First-principles data

We ran PET-OMAD-S (machine-learned potential) on AgTaPt2 (Pmm2) and found that its bulk modulus is 222 GPa.
When AgIn2Sn (Cm) is calculated with PET-OMAD-S (machine-learned potential), the bulk modulus is 52 GPa.
When VTi3C4 (Pm-3m, No. 221) is calculated with DFT-PBEsol, the bulk modulus is 281 GPa.
We ran DFT-PBEsol on AlAgTe2 (P-4m2, No. 115) and found that its bulk modulus is 50 GPa.
We ran DFT-PBEsol on ZnCd2 (C2/m, No. 12) and found that its bulk modulus is 56 GPa.
We ran SOGGA on Na2CsAs (Fm-3m, No. 225) and found that its bulk modulus is 22 GPa.
When InWHf2 (P4/mmm, No. 123) is calculated with DFT-HSE06, the bulk modulus is 138 GPa.
We ran MACE-MPA-0 (machine-learned potential) on V2NbC2 (R-3m, No. 166) and found that its bulk modulus is 230 GPa.
We ran DFT-PBEsol on Mo6NbTaTi4 (Cm, No. 8) and found that its bulk modulus is 203 GPa.
When RhIr2ScB2 (Cmmm, No. 65) is calculated with DFT-PBEsol, the bulk modulus is 262 GPa.
When Co6Ru2FeLa3 (C2/m, No. 12) is calculated with DFT-PBEsol (remark: doubtful: it relaxed to a cell whose proportions differ from the given one's by over 8%), the bulk modulus is 115 GPa.
We ran DFT-PBEsol on AlNb2Sb3 (P-4m2, No. 115) and found that its bulk modulus is 126 GPa.